Simulation summary

formula & case & method & remark & initial-state average ICOHP of the back bonds to Co left unbroken, for surface Si that gains 1 added S neighbours [eV] & ⟨ICOHP⟩ of intact Si–Co backbonds, after modification, surface Si with 1 added S [eV] \\
\hline
Si–Co–Si-terminated CoSi2(111) dosed from the pristine state to 0.9 adsorbed S per nm² & in-plane supercell area: 1.10 nm2 & r2SCAN+rVV10 & from a provisional projection & -2.43 & -2.05 \\